Simulation summary

cubic Pt2CuZn (Fm-3m, cubic) was studied in DFT (r2SCAN), where its crystal density equals 15.73 g/cc, its cohesive energy equals 4.60 eV atom⁻¹ and its N(E_F) equals 0.157 per eV per atom.